Simulation summary

## AuGaSe$_2$ (P$\bar{6}$m2)
LDA results
formation energy: 0.17 eV per atom